Computed values

* β-gallium(III) oxide, N-S pair (N_{O}–S_{O}): hybrid DFT (HSE06) (remark: N_O–S_O(+5) may not be converged; the host may rearrange around N_O–S_O(+5); S_O(+4) may not be converged; the host may rearrange around S_O(+4)) binding energy (positive if they attract) (Fermi level at the host's own trapped hole's level) -1.59 eV
* (100) CuMgP surface (space group Pnma, #62), top layer Mg, then Cu: DFT (r2SCAN) outer atoms move out from slab middle (Mg) -0.32 Å
* (103) Ir3Ni4 surface (space group I4/mmm, #139), top layer Ni, then Ni and Ir: DFT (r2SCAN) tensile surface stress averaged over directions 2.2 N/m
* (001) Rh5La2B4 surface (space group Fmmm, #69), top layer 3 Rh, then 2 B: DFT (r2SCAN) work function 4.4 eV